PdNi₃In₂ (P6̄m2), biaxial ε_∥ = -0.5%, (0001) plane; GGA-PBEsol; strain perpendicular to the (0001) plane: 0.341 %